gaseous Fe(C6H6)(C4H6), name: (benzene)(butadiene)iron by ωB97M-V//ωB97X-D3(BJ) -> Fe 3d share of the orbital emptied by vertical ionization 72 %, C 2p share of the orbital emptied by vertical ionization 23 %, root-mean-square radius of the orbital emptied by vertical ionization 1.4 Å